Simulation summary

crystal, symmetry, system, functional, remark, result
cubic MgHfIrZn, No. 216, -, r2SCAN+rVV10, -, DOS near E_F (about ±0.2 eV) 0.508 states/eV per atom; average Fermi velocity 5.227 10⁵ m/s
tetragonal TaAsO5, No. 85, -, DFT-LDA, doubtful, hole effective mass m_h* harmonically averaged over directions 3.001 m_e
tetragonal MgZr3, No. 139, +1.5% biaxial strain in the (001) plane, GGA-PBEsol, -, elastic strain energy 4.285 meV atom⁻¹; average of the two in-plane principal stresses (tension taken as positive) 2.086 GPa
monoclinic Ca2ZnO2I2, No. 12, -, r²SCAN, -, ρ_calc 4.392 g/cm³; mean nearest-neighbour distance 2.360 angstrom; lattice parameter a 11.28 angstrom; lattice parameter b 4.033 angstrom; β (conventional cell) 121.3 deg; avg. NN distance at the Ca site (3 neighbors) 2.304 angstrom
CaZr2TeO8, Cmmm, +1.5% biaxial strain in the (001) plane, HSEsol, without LO-TO splitting, ω_max(Γ) 799 cm-1
Zr4CuGaC2, P-6m2, -, SevenNet-0 (machine-learned potential), -, G_VRH 44.17 GPa; E_Hill 118.6 GPa; single-crystal elastic constant C11 182.5 GPa; single-crystal elastic constant C12 90.61 GPa; single-crystal elastic constant C13 100.5 GPa; single-crystal elastic constant C33 179.7 GPa
monoclinic Fr2MnCdBrCl5, No. 8, -, HSE, -, net magnetic moment μ 0.50 Bohr magnetons per atom
orthorhombic Mg3S2Se, No. 71, -, GGA-PBEsol, without LO-TO splitting, ω_max(Γ) 281 cm-1
hexagonal Sr3BPO3, No. 194, on the lattice of Ba3BPO3, HSE, -, theoretical E_gap 2.29 eV
PdAg3, Pm-3m, -, r2SCAN+SOC, -, average Fermi velocity 9.718 10⁵ m/s
trigonal MgCdSSe, No. 156, +3% biaxial strain in the (0001) plane, evGW0@r2SCAN, -, theoretical minimum direct energy gap 2.658 eV
BaPtPb3, I4mm, -, optB88-vdW, doubtful, DOS near E_F (about ±0.2 eV) 0.409 states/eV per atom